Calculated properties

cubic beryllium zinc telluride BeZn<sub>3</sub>Te<sub>4</sub> [P-43m], (111) biaxial strain, ε = +0.75% / DFT-PBEsol / static dielectric constant 11
orthorhombic In<sub>5</sub>PAs<sub>2</sub>Sb<sub>2</sub> [Imm2] / DFT-HSE06 / formation energy per atom -0.3 eV/atom
Mg6Ga3Si2Ge [C2], -0.8% biaxial strain in the (001) plane / HISS / D(E) averaged from about 0.4 eV below to about 0.4 eV above E<sub>F</sub> 0.151 states/eV per atom / E<sub>strain</sub> 1.165 meV/atom / mean biaxial stress (tension positive) -1.234 GPa
orthorhombic Ga<sub>3</sub>InPAs<sub>3</sub> [Amm2] / DFT-PBEsol / mean atomic volume 23 Å³ per atom
tetragonal La-Pt-Al compound LaPt<sub>5</sub>Al<sub>2</sub> [I4/mmm] / DFT-HSE06 / bulk modulus B 168 GPa
tetragonal Ga<sub>2</sub>SbSe [P4/mmm] / MS-B86bl / formation energy per atom -0.1 eV/atom
orthorhombic NiSi<sub>2</sub>P<sub>3</sub> [Imm2] / DFT-HSE06 / mean atomic volume 17 Å³ per atom
cubic iron silicide FeSi [Pm-3m], (111) biaxial strain, ε = +1% / LAK / D(E) averaged from about 0.2 eV below to about 0.2 eV above E<sub>F</sub> 0.142 states/eV per atom / E<sub>strain</sub> 2.381 meV/atom / mean biaxial stress (tension positive) 3.919 GPa
orthorhombic Hf-Ag compound HfAg [Pmma] / r²SCAN+SOC / theoretical bandgap energy 0.0 eV
orthorhombic yttrium gallium selenide Y<sub>3</sub>GaSe<sub>2</sub> [Immm], (001) biaxial strain, ε = +2% / PET-OMAD-S (machine-learned potential) / softest optical mode frequency at q = 0 (negative if unstable) 87.78 cm^-1
tetragonal RaLi<sub>2</sub>SiSe<sub>4</sub> [I-42m] / HISS / mean atomic volume 26 Å³ per atom
orthorhombic AlIn<sub>3</sub>SbAs<sub>3</sub> [Pmm2] / WC / mean atomic volume 28 Å³ per atom
orthorhombic Ta-Mo compound Ta<sub>5</sub>Mo [Cmmm] / BLYP / D(E) averaged from about 0.2 eV below to about 0.2 eV above E<sub>F</sub> 1.143 states/eV per atom
Ta2NbOs3Rh6 [C2/m] / DFT-r2SCAN / D(E) averaged from about 0.4 eV below to about 0.4 eV above E<sub>F</sub> 0.656 states/eV per atom / highest zone-center phonon frequency of the computed cell 239.0 cm^-1 / TaOsRh<sub>2</sub>–NbOsRh<sub>2</sub> mixing energy (P4/mmm endmembers as reference) -0.077 meV/atom
rhombohedral Cd<sub>2</sub>YPO<sub>6</sub> [R-3] / DFT-PBEsol / theoretical bandgap energy 2.0 eV
tetragonal cesium thallium selenide CsTlSe [P4/nmm] / sX-LDA / theoretical direct band gap 1.147 eV / hole conductivity effective mass (directional harmonic mean) 1.158 m_0
tetragonal Ga2MgN4Pb [I-42m] / PBEsol on HSE06 bands with spin–orbit coupling / 300 K electron mobility averaged over x, y and z 1269 cm²/Vs / 300 K electron mobility parallel to the basal plane 1333 cm²/Vs / electron mobility along the c axis at room temperature 1141 cm²/Vs / hole mobility at room temperature averaged over x, y and z 53.00 cm²/Vs / μ<sub>h</sub> (⊥ c, 300 K) 57.65 cm²/Vs / mobility of holes in the c direction at room temperature 43.70 cm²/Vs
cubic Mg-Sc-Ir-Pb compound MgScIrPb [F-43m] / DFT-r2SCAN / mean atomic volume 19 Å³ per atom
Au2NiGa [P4/mmm], on the lattice of Ir2NiGa / DFT-r2SCAN (remark: without LO-TO splitting) / highest optical phonon frequency at Γ 263 cm^-1
tetragonal calcium gold gallium germanide CaAu<sub>2</sub>GaGe [I4mm], using the CaRh<sub>2</sub>GaGe cell parameters / DFT-HSE06 / theoretical bandgap energy 0.0 eV
tetragonal Zr-Ti-Ru compound ZrTi<sub>2</sub>Ru [P4/mmm] / TM / formation energy per atom -0.3 eV/atom
orthorhombic strontium zinc oxide Sr<sub>3</sub>ZnO<sub>4</sub> [Cmmm] / HSE06+BSE / real part of the complex refractive index at 589 nm with excitonic effects 2.163
rhombohedral lutetium rhodium hydride LuRhH<sub>6</sub> [R-3m] / DFT-r2SCAN / θ<sub>D</sub> from the mean sound velocity 417.4 K
hexagonal Zr-Au-Zn compound ZrAuZn<sub>4</sub> [P6/mmm] / OFR2 / formation energy per atom -0.3 eV/atom
TiWMo2Si8 [P4/mmm] / rev-vdW-DF2 / D(E) averaged from about 0.4 eV below to about 0.4 eV above E<sub>F</sub> 0.244 states/eV per atom
orthorhombic VTa<sub>2</sub>CN<sub>2</sub> [Ama2] / r²SCAN-L / formation energy per atom -0.9 eV/atom
HfNbCGa [P63mc] / DFT-PBEsol / bulk modulus B 173 GPa
trigonal Zn<sub>3</sub>MgSe<sub>2</sub>Te<sub>2</sub> [P3m1] / vdW-DF2 (remark: doubtful: the gap is so narrow that the bands may be inverted) / hole conductivity effective mass (directional harmonic mean) 0.162 m_0
monoclinic ordered Si<sub>0.5</sub>Ge<sub>0.5</sub>O<sub>2</sub> [Cc], (001) biaxial strain, ε = +1.6% / DFT-PBEsol (remark: without LO-TO splitting) / highest optical phonon frequency at Γ 1083 cm^-1
tetragonal Mn-Ag-Zn-In compound MnAgZnIn [P4mm] / DFT-HSE06 (remark: doubtful) / D(E) averaged from about 0.2 eV below to about 0.2 eV above E<sub>F</sub> 0.272 states/eV per atom
Na2RuI6 [R-3] / DFT-HSE06 / theoretical bandgap energy 0.8 eV
SrAg2SiSSe3 [P1] / r²SCAN+SOC / formation energy per atom -0.9 eV/atom